DFT results

We ran PBE0 on hexagonal ordered Hg0.5Zn0.5Te [P6_3mc] and found that its calculated smallest direct gap is 1.504 eV. We ran WC on trigonal NaLi2AcBi2 [P-3m1] (at the lattice parameters of NaLi2AcSb2) and found that its calculated smallest direct gap is 0.766 eV.